Computed values

Task: estimate the r2SCAN+D3(BJ) result for the (110) surface of monoclinic strontium pyrotantalate [C2/m, no. 12] (5.6 Å film).
Answer: surface energy σ 0.80 J/m²

Task: estimate the optB86b-vdW result for the (110) surface of tetragonal HfTiAg₂ [P4mm, no. 99] (9.4 Å film).
Answer: electronic density of states near the Fermi level (within about 0.2 eV) 0.844 states/eV per atom

Task: estimate the HSE06 result for the (010) surface of monoclinic Sr₂ZnPBi [P2₁/m, no. 11] (6.7 Å film).
Answer: theoretical minimum direct band gap 1.157 eV

Task: estimate the r2SCAN+SOC result for the (110) surface of cubic LiTaIrAl [F-43m, no. 216] (6.5 Å film) (remark: doubtful: it includes the strain energy of another functional's geometry).
Answer: surface energy σ 2.44 J/m²

Task: estimate the SevenNet-0 (machine-learned potential) result for B incorporated on the C sublattice (site 3 of 3) in rhombohedral Hf₄NbC₅ [R-3m, no. 166] (1 in 20).
Answer: substitution energy E_sub 0.50 eV

Q: What does r2SCAN give for Si incorporated on the Ge sublattice in tetragonal germanium disulphide [I-42d, no. 122] (1 in 16)?
A: The substitution energy E_sub is -1.05 eV.

Q: What does r2SCAN give for Pd incorporated on the Sn sublattice in chalcopyrite cadmium tin diphosphide (1 in 8)?
A: The length of lattice vector a is 5.933 angstrom, the c lattice constant is 11.37 angstrom, the avg. dopant–NN distance (4 neighbors) is 2.328 angstrom and the relative variation of the volume per atom is -1.962 %.

Task: estimate the HSE06 result for the (100) surface of Ba2HfS2Se2 [I4/mmm] (9.8 Å film).
Answer: theoretical minimum direct band gap 2.305 eV